monoanion [Sn(C6H5O7)(H2O)]⁻ in water solution, seesaw, singlet, ligand bound by 1 alcohol O and 2 carboxyl O, protonated at carboxyl O; ligand, in any protonation state: citrate | B3LYP-D4/C-PCM with 12 explicit outer waters | mean bond length from Sn to the ligand's alcohol O 2.141 Å | Sn–O(ligand carboxyl) bond distance (mean) 2.317 Å | average Sn–O distance to the coordinated water molecules 2.462 Å | nHB donated to outer-shell waters 2 | nHB accepted from outer-shell waters 8